First-principles data

HfO2 in the tetragonal P42/nmc structure with Sc replacing 6.25% of the cations, charge-balanced by vacancies on 1.56% of the O sites (epitaxially strained to the (111) plane of the polar phase at +1% biaxial strain, in its own lowest-energy orientation, single Hf30Sc2O63 SQS) was studied in LDA (remark: not checked against measurements; the tetragonal cell is distorted, and is tetragonal only on average), where its short lattice constant of the pseudocubic cell equals 5.004 angstrom, its median of the three pseudocubic lattice parameters equals 5.054 angstrom and its longest pseudocubic lattice parameter equals 5.097 angstrom. Hf0.5Zr0.5O2 in the tetragonal P42/nmc structure with Y replacing 6.25% of the cations, charge-balanced by vacancies on 1.56% of the O sites (epitaxially strained to the (001) plane of the polar phase at +1% biaxial strain, in its own lowest-energy orientation, single Hf15Zr15Y2O63 SQS) was studied in r²SCAN (remark: not checked against measurements; the tetragonal cell is distorted, and is tetragonal only on average), where its short lattice constant of the pseudocubic cell equals 5.092 angstrom, its median of the three pseudocubic lattice parameters equals 5.117 angstrom and its longest pseudocubic lattice parameter equals 5.331 angstrom. magnesium-doped HfO2 in the polar Pca2_1 phase, Mg on 3.12% of cation sites with compensating V_O on 1.56% of O sites (epitaxially strained to the (111) plane of the polar phase at +1% biaxial strain, in its own lowest-energy orientation, single Hf31MgO63 SQS) was studied in LDA (remark: not checked against measurements), where its short lattice constant of the pseudocubic cell equals 5.000 angstrom, its median of the three pseudocubic lattice parameters equals 5.021 angstrom and its longest pseudocubic lattice parameter equals 5.198 angstrom. germanium-doped Hf0.5Zr0.5O2, monoclinic P21/c polymorph, 3.12% cation-site doping (fully relaxed Zr16Hf15GeO64 supercell, one special quasi-random structure) was studied in LDA (remark: not checked against measurements), where its short lattice constant of the pseudocubic cell equals 5.060 angstrom, its median of the three pseudocubic lattice parameters equals 5.141 angstrom and its longest pseudocubic lattice parameter equals 5.240 angstrom. Within LDA, tetragonal (P42/nmc) ZrO2 co-doped with 9.38 at.% Sc and 9.38 at.% V (cation basis) (fully relaxed Zr26Sc3V3O64 supercell, one special quasi-random structure) (remark: not checked against measurements) is found to have a short lattice constant of the pseudocubic cell of 5.003 angstrom, a median of the three pseudocubic lattice parameters of 5.038 angstrom and a longest pseudocubic lattice parameter of 5.115 angstrom. Within r²SCAN+rVV10, the P21/c monoclinic phase of HfO2 with Al dopants on 6.25% of cation sites and Ta co-dopants on 6.25% (epitaxially strained to the (001) plane of the polar phase at -2% biaxial strain, in its own lowest-energy orientation, single Hf28Al2Ta2O64 SQS) (remark: not checked against measurements) is found to have a short lattice constant of the pseudocubic cell of 4.880 angstrom, a median of the three pseudocubic lattice parameters of 5.129 angstrom and a longest pseudocubic lattice parameter of 5.308 angstrom. Within r²SCAN, t-phase (P42/nmc) HfO2 with Si dopants on 6.25% of cation sites filling adjacent cation planes in turn, planes normal to b in the polar phase (Hf30Si2O64 supercell, zero stress) (remark: not checked against measurements; the tetragonal cell has distorted in this method) is found to have a short lattice constant of the pseudocubic cell of 5.043 angstrom, a median of the three pseudocubic lattice parameters of 5.089 angstrom and a longest pseudocubic lattice parameter of 5.250 angstrom. Within r²SCAN+rVV10, tetragonal (P42/nmc) ZrO2 doped with Y on 6.25% of the cation sites, with compensating vacancies on 1.56% and uncompensated vacancies on 3.12% of the O sites (fully relaxed Zr30Y2O61 supercell, one special quasi-random structure) (remark: not checked against measurements) is found to have a short lattice constant of the pseudocubic cell of 5.091 angstrom, a median of the three pseudocubic lattice parameters of 5.102 angstrom and a longest pseudocubic lattice parameter of 5.170 angstrom.